the dissociative (e,2e) ionization of gas-phase BF₂(NH₂) to NH₂⁺ and neutral BF₂ was studied in PBE0-D3(BJ)//ωB97X-D3(BJ) (remark: not checked against measurements), where its thermochemical threshold energy at 0 K equals 16.79 eV.
Within ωB97M-V//ωB97X-D3(BJ), the gas-phase dissociative electron attachment e⁻ + SiH3(OSiMe3) → SiH2(OSiMe3)⁻ + H (remark: not checked against measurements) is found to have a thermochemical threshold energy at 0 K of 2.56 eV.
the formation of the loosely bound complex WF₄(AsH₃)⁻ and a free O atom by DEA to WOF₄(AsH₃) in the gas phase was studied in ωB97M-V//ωB97X-D3(BJ) (remark: not checked against measurements; far from the other functionals), where its thermochemical threshold energy at 0 K equals 5.02 eV.
Within B2GP-PLYP-D3(BJ)//ωB97X-D3(BJ), the gas-phase dissociative electron attachment e⁻ + ReO2(NMe2) → ReO(NMe2) + O⁻ (remark: not checked against measurements) is found to have a thermochemical threshold energy at 0 K of 6.14 eV.
the gas-phase dissociative ionization e⁻ + GaMe(OSiMe3) → Ga(OSiMe3) + CH3⁺ + 2 e⁻ was studied in B2GP-PLYP-D3(BJ)//ωB97X-D3(BJ) (remark: not checked against measurements), where its thermochemical threshold energy at 0 K equals 10.53 eV.
the gas-phase dissociative electron attachment e⁻ + V(O)Me3 → VMe3 + O⁻ was studied in ωB97M-V//ωB97X-D3(BJ) (remark: not checked against measurements; unsure, as CCSD(T) disagrees), where its thermochemical threshold energy at 0 K equals 4.79 eV.
Within ωB97M-V//ωB97X-D3(BJ), dissociative electron ionisation of an isolated MoOCl(OH) molecule into MoCl(OH)⁺, atomic oxygen and 2 outgoing electrons (remark: not checked against measurements) is found to have a thermochemical threshold energy at 0 K of 14.49 eV.
the gas-phase ion-pair formation e⁻ + AlCl2(StBu) → AlCl(StBu)⁺ (rearranged) + Cl⁻ + e⁻ was studied in B2GP-PLYP-D3(BJ)//ωB97X-D3(BJ) (remark: not checked against measurements), where its thermochemical threshold energy at 0 K equals 8.07 eV.